Computed values

1. Cs2I8Pa (C2/m): r²SCAN+rVV10 mean Bader charge (Cs) 0.84 e, mean Bader charge (Pa) 2.15 e, mean Bader charge (I) -0.48 e
2. InIrLi2 (F-43m): r2SCAN mean Bader charge (Li) 0.85 e, mean Bader charge (Ir) -1.79 e, mean Bader charge (In) 0.09 e
3. Ca4Pd3 (C2/m): r2SCAN mean Bader charge (Ca) 1.27 e, mean Bader charge (Pd) -1.69 e
4. Co6Ge6Tb (P6/mmm): r2SCAN mean Bader charge (Tb) 1.50 e, mean Bader charge (Co) -0.13 e, mean Bader charge (Ge) -0.12 e
5. Ba3IrAu (P21/m): r2SCAN mean Bader charge (Ba) 1.01 e, mean Bader charge (Ir) -1.29 e, mean Bader charge (Au) -1.74 e
6. Ag2Au2Al (Cmc21): r2SCAN mean Bader charge (Ag) 0.02 e, mean Bader charge (Au) -0.89 e, mean Bader charge (Al) 1.73 e
7. CaNiO3 (P6_3mc): r²SCAN+U mean Bader charge (Ca) 1.66 e, mean Bader charge (Ni) 1.48 e, mean Bader charge (O) -1.05 e
8. B6Nb2Ta2Ti (Cmmm): r2SCAN mean Bader charge (Ti) 1.54 e, mean Bader charge (Ta) 1.12 e, mean Bader charge (Nb) 1.09 e, mean Bader charge (B) -0.99 e